Simulation summary

| crystal | symmetry | case | theory | result |
|---|---|---|---|---|
| monoclinic SnAs | C2/m | - | r²SCAN+rVV10 | bulk modulus 34 GPa |
| rhombohedral V11S21 | R-3 | - | r²SCAN | formation energy -1.05 eV/atom |
| trigonal Sc3Hf6Ti3AsTe23 | P31m | (0001) surface | the study of adsorption in HSE06 (starting from r²SCAN's structures) | adsorption energy of COOH by HSE06 -0.77 eV; adsorption energy of HCOO by HSE06 -0.59 eV; adsorption energy of COOH less that of HCOO by HSE06 -0.18 eV |
| MgGeO3 | C2/m | (100) surface | PBEsol | ionization energy 7.91 eV |
| orthorhombic CuInSeS | I2_12_12_1 | - | r²SCAN | formation energy -0.59 eV/atom |
| hexagonal Sc3BO2 | P6_3/mmc | - | r²SCAN | density 4.00 g/cm³; energy above competing phases 255 meV/atom; cohesive energy 6.11 eV/atom; states at Fermi level 0.49 per eV per atom |
| Ti3W2N6 | P63mc | - | a learned potential, on a structure that the potential relaxed and DFT didn't | volume by a learned potential, on a structure that it relaxed and DFT didn't 10.06 Å³ per atom; formation energy by a learned potential, on a structure that it relaxed and DFT didn't -0.936 eV per atom; energy above rivals by a learned potential, on a structure that it relaxed and DFT didn't 214 meV per atom |
| tetragonal chalcocite (Cu2S) | - | (102) surface | r²SCAN | surface energy 0.37 J/m2 |